DFT results

PET-OMAD-S+D3(BJ) (machine-learned potential) run on Ga3PSb2 (space group I-4m2, #119) finished: E_form = -0.12 eV/atom
PBEsol run on CoNi2Si6 (space group Immm) finished: E_form = -0.52 eV/atom
PBEsol run on Ti4FeMnO8 (space group F-43m, #216) finished: E_form = -2.50 eV/atom
MACE-MPA-0 (machine-learned potential) run on Zr2HfS3 (space group R32, #155) finished: E_form = -1.54 eV/atom
PBEsol run on NiCoFe2 (space group P4/mmm, #123) finished: E_form = 0.03 eV/atom
rVV10 run on Ge2STe (space group P2_1/m, #11) finished: E_form = -0.23 eV/atom
PBE run on VTiO4 (space group Cmmm) finished: E_form = -2.67 eV/atom
PBE run on Al2In3AsP4 (space group Cm, #8) finished: E_form = -0.36 eV/atom
LDA run on NiTiCl6 (space group R3), sheet, 1 layer (remark: doubtful: it includes the strain energy of another functional's geometry) finished: E_form = -1.35 eV/atom
vdW-DF-cx run on MoSnSi (space group P3212) (remark: doubtful: it includes the strain energy of another functional's geometry) finished: E_form = 0.01 eV/atom
optB88-vdW run on MoWTe4 (space group Pm, #6), atomically thin sheet, 1-layer-thick film (remark: doubtful: it includes the strain energy of another functional's geometry) finished: E_form = -0.05 eV/atom
r2SCAN run on HgInGaTe4 (space group I-4) finished: E_form = -0.39 eV/atom
PBE run on Al2Ga3As5 (space group R3m, #160) finished: E_form = -0.40 eV/atom
LDA run on Ni2GaAs (space group Pmn21) finished: E_form = -0.37 eV/atom
PBE run on AlGaInAs3 (space group Imm2, #44) finished: E_form = -0.34 eV/atom
rev-vdW-DF2 run on SnTiSe4 (space group Pmn2_1, #31), atomically thin sheet, 1-layer-thick film (remark: doubtful: it includes the strain energy of another functional's geometry) finished: E_form = -0.60 eV/atom